Calculated properties

crystal & space group & system & functional & remark & result \\
\hline
YInN2 & P4/mmm & (110) surface, 7.2 Å film & GGA-PBE & doubtful & density of states within about 0.2 eV of the Fermi level 0.089 states/eV per atom \\
NaLi$_7$O$_4$ & #215 & - & GGA-PBE & doubtful: it includes the strain energy of another functional's geometry & energy of mixing from Na2O and Li2O in the Fm-3m structure 64.50 meV/atom \\